Computed values

| formula | symmetry | method | result |
|---|---|---|---|
| VRuRhGe | I-4m2 | r²SCAN | vanadium 3d occupation number per atom 3.8; band center ε_3d − EF of occupied V states -2.49 eV; ruthenium 4d occupation number per atom 7.5; band center ε_4d − EF of occupied Ru states -2.82 eV; rhodium 4d occupation number per atom 8.3; band center ε_4d − EF of occupied Rh states -3.34 eV |
| Pd2 Ti3 Zn3 | Immm | r²SCAN | titanium 3d occupation number per atom 3.1; band center ε_3d − EF of occupied Ti states -1.68 eV; palladium 4d occupation number per atom 9.3; band center ε_4d − EF of occupied Pd states -3.79 eV; zinc 3d occupation number per atom 9.9; band center ε_3d − EF of occupied Zn states -7.39 eV |
| Ba1 In2 Sn4 | Cmmm | r²SCAN | tin 5s occupation number per atom 1.5; band center ε_5s − EF of occupied Sn states -6.91 eV; tin 5p occupation number per atom 2.6; band center ε_5p − EF of occupied Sn states -2.80 eV |
| Fe1 Mg6 O8 V1 | Cmmm | r2SCAN+U | iron 3d occupation number per atom 6.2; centroid of the occupied Fe 3d PDOS (E_VBM = 0) -4.65 eV; vanadium 3d occupation number per atom 3.6; centroid of the occupied V 3d PDOS (E_VBM = 0) -1.30 eV; oxygen 2p occupation number per atom 5.4; centroid of the occupied O 2p PDOS (E_VBM = 0) -5.41 eV |
| H18 N6 S7 Sb4 Zn1 | P-1 | r2SCAN+rVV10 | nitrogen 2p occupation number per atom 4.4; centroid of the occupied N 2p PDOS (E_VBM = 0) -5.68 eV; hydrogen 1s occupation number per atom 0.5; centroid of the occupied H 1s PDOS (E_VBM = 0) -7.05 eV; sulfur 3p occupation number per atom 4.6; centroid of the occupied S 3p PDOS (E_VBM = 0) -1.99 eV |
| Cd1 Cl6 Rb4 | R-3c | r2SCAN+rVV10 | rubidium 4p occupation number per atom 6.0; centroid of the occupied Rb 4p PDOS (E_VBM = 0) -8.43 eV; cadmium 4d occupation number per atom 10; centroid of the occupied Cd 4d PDOS (E_VBM = 0) -6.21 eV; chlorine 3p occupation number per atom 5.8; centroid of the occupied Cl 3p PDOS (E_VBM = 0) -0.83 eV |
| NpO2(IO3) | Pna21 | r²SCAN | oxygen 2p occupation number per atom 4.6; centroid of the occupied O 2p PDOS (E_VBM = 0) -3.56 eV |
| TaIr5Ga4 | P4/mmm | r²SCAN | tantalum 5d occupation number per atom 3.9; band center ε_5d − EF of occupied Ta states -3.03 eV; iridium 5d occupation number per atom 8.1; band center ε_5d − EF of occupied Ir states -3.53 eV; gallium 4s occupation number per atom 1.0; band center ε_4s − EF of occupied Ga states -8.66 eV |
| Ti6MnSe2 | P-62m | r²SCAN | titanium 3d occupation number per atom 3.0; band center ε_3d − EF of occupied Ti states -1.63 eV; manganese 3d occupation number per atom 5.9; band center ε_3d − EF of occupied Mn states -2.23 eV; selenium 4p occupation number per atom 4.5; band center ε_4p − EF of occupied Se states -5.88 eV |
| Ga1 I3 Na1 Tl1 | P21/m | r2SCAN+rVV10 | iodine 5p occupation number per atom 5.3; centroid of the occupied I 5p PDOS (E_VBM = 0) -2.31 eV |
| Ga1 Mo1 O6 V1 | P42nm | r2SCAN+U | gallium 4s occupation number per atom 0.5; centroid of the occupied Ga 4s PDOS (E_VBM = 0) -6.62 eV; gallium 4p occupation number per atom 0.7; centroid of the occupied Ga 4p PDOS (E_VBM = 0) -4.93 eV; vanadium 3d occupation number per atom 2.9; centroid of the occupied V 3d PDOS (E_VBM = 0) -3.07 eV |
| Bi4 O11 V2 | P1 | r²SCAN | oxygen 2p occupation number per atom 4.9; centroid of the occupied O 2p PDOS (E_VBM = 0) -2.35 eV |